DFT results

OsRe7 (P-6m2, No. 187)
functional: DFT (r2SCAN)
density ρ: 21.22 g/cm3
average nearest-neighbor distance: 2.728 Å
unit-cell edge length a: 5.517 Å
lattice constant c: 4.434 Å
average distance from Re to its 12 nearest neighbors: 2.744 Å
average distance from Os to its 12 nearest neighbors: 2.744 Å